We ran RPBE on a nearest-neighbor Nᵢ–V_Al pair in monoclinic AuAl intermetallic in P2₁/m (vacancy on the 2e Al site whose nearest neighbor is Au at 2.59 Å, in a hole beside the vacant site, cell with β = 92°) (remark: not checked against measurements; a lower pair with a displaced host atom isn't counted; only metastable, as the same atoms are lower as a pair) and found that its defect formation energy relative to the lowest-energy N site at the Au-rich limit where a native defect becomes spontaneous is 0.90 eV, its defect formation energy relative to the lowest-energy N site at the Al-rich limit where a native defect becomes spontaneous is 2.62 eV and its formation energy relative to the most stable N site, at the midpoint of the chemical potential range is 1.76 eV.

When interstitial N next to a vacancy of Al in Al3Y in P63/mmc (in a hole beside the vacant site) is calculated with PBEsol (remark: not checked against measurements), the defect formation energy relative to the lowest-energy N site at the Al-rich limit where a native defect becomes spontaneous is 1.93 eV, the defect formation energy relative to the lowest-energy N site at the Y-rich limit where a native defect becomes spontaneous is 0.92 eV and the formation energy relative to the most stable N site, at the midpoint of the chemical potential range is 1.43 eV.

When the Nᵢ defect in cubic NiAl intermetallic in Pm-3m is calculated with r²SCAN (remark: not checked against measurements), the defect formation energy relative to the lowest-energy N site at the Ni-rich limit where a native defect becomes spontaneous is 0.02 eV.

When the defect formed when N substituted on the Zr site rearranges in hexagonal Zr₄Al₃ intermetallic in P6/mmm (begun on the 2e Zr site) is calculated with r²SCAN (remark: not checked against measurements; a host atom left its site as it relaxed; it's magnetic in only some functionals), the defect formation energy relative to the lowest-energy N site at the Zr-rich limit where a native defect becomes spontaneous is 2.23 eV, the defect formation energy relative to the lowest-energy N site at the Al-rich limit where a native defect becomes spontaneous is 0.90 eV and the formation energy relative to the most stable N site, at the midpoint of the chemical potential range is 1.56 eV.